crystal; symmetry; system; method; remark; result; measured
La2NiTiO6 (lanthanum nickel titanium oxide); P-1, #2; -; r2SCAN+U; -; lowest optical vibration 70 cm⁻¹; -
SnTaS2 (tin tantalum sulfide); P6_3/mmc, #194; -; r2SCAN; -; bulk modulus 80 GPa; -
Ti5B4C3; Cmmm, #65; -; r2SCAN; -; bulk modulus 260 GPa; -
Ga; P4_2/mnm, #136; -; r2SCAN; -; "width of the hyperbolic range of photon energy 0.00 eV; chroma C* 1; lightness L* 94; redness a* -1; yellowness b* 1; least plasma energy over polarisations 7.63 eV"; -
RbHgCdF6; F-43m; -; r2SCAN; -; "density 5.18 g/cm³; energy above competing phases 71 meV/atom; cohesive energy 2.88 eV/atom; states at Fermi level 0.29 per eV per atom"; -
Nb3C2N(01-13) surface; P-3m1, #164; -; r2SCAN; -; work function 3.72 eV; -
Sc2CoBe3; R-3m; -; r2SCAN; -; net magnetic moment 0.13 μB/atom; -
Pd2Ga2O7 (palladium gallium oxide); P2/m, #10; (100) surface plane; r2SCAN; -; ionization energy 7.09 eV; -
intermetallic Y2Au6In(114) surface; I4/mmm, #139; -; r2SCAN; -; surface energy 0.90 J/m2; -
BaSr8La3O12 (barium strontium lanthanum oxide); P4/mmm, #123; (001) surface plane; r2SCAN; -; surface energy 0.48 J/m2; -
Li5Ge4 (lithium germanide); Amm2, #38; -; PBEsol; -; bulk modulus 40 GPa; -
MnF2 (manganese fluoride); Fm-3m, #225; -; r2SCAN; -; bulk modulus 118 GPa; MnF2 (rutile, P42/mnm): bulk modulus = 89.1 GPa (293 K, isothermal, Hill average of single-crystal constants, pulse ultrasonic)
Mg4SiAs; Cmmm; (130) surface; r2SCAN; perhaps lowered by a distortion; surface energy 0.44 J/m2; -
4H-InN; P6_3mc, #186; gap: HSE06, wavelength: 212, period: 110, width: 33, height: 165; r2SCAN, with independent particles; -; "film's refractive index n at 212 nm 2.15; film's extinction coefficient k at 212 nm 1.08"; -
ScCaAsF2; P3m1, #156; -; r2SCAN; -; static dielectric constant 19.5; -
LaMg2TaN4 (lanthanum magnesium tantalum nitride); I-42m, #121; -; r2SCAN, harmonic; -; "lowest optical phonon at Γ (negative if imaginary) by r2SCAN 135 cm⁻¹; highest phonon at Γ without the LO shift by r2SCAN 800 cm⁻¹; lowest phonon among the waves that double the cell (negative if imaginary) by r2SCAN 77 cm⁻¹; most imaginary phonon (negative, or 0 if there is none) by r2SCAN 0 cm⁻¹; top of the phonon spectrum by r2SCAN 839 cm⁻¹; mean phonon frequency by r2SCAN 363 cm⁻¹"; -